First-principles data

GGA-PBE predicts that Pd4Se (space group P-421c, no. 114) has a density of states within about 0.2 eV of the Fermi level of 0.476 states/eV per atom. PW91 predicts that SnCd2Se3 (space group I4/mmm, no. 139) (+2.4% (100) biaxial strain, out-of-plane dimension fixed) has a density of states within about 0.2 eV of the Fermi level of 0.167 states/eV per atom.